DFT results

zircon-type hafnium silicate, $\mathrm{Bi_{Hf}}$ defect, charge 0, spin 1/2, about D2d symmetry, nucleus: Bi with 8 O at 2.21 to 2.35 Å, part of the defect and with the most spin by HSE06 hybrid DFT (remark: the isotropic part lacks core polarization) => isotropic hyperfine constant a$_{iso}$ of bismuth-209 35534 MHz, b for ²⁰⁹Bi (A∥ = a + 2b) 7.98 MHz